Simulation summary

Compound & Case & Method & Remark & Transition level above valence band of Ge (+1/-1) [eV] \\
\hline
interstitial H near the interface of GeO2 on Ge(001) & 7.7 Å into the Ge from interface 2, bonded to 2 Ge at charge +1, bonded to 1 Ge at charge -1 & HISS & one site in one model; its depth differs with its charge; the same calculation in HSE06 missed its lab check & 0.57 \\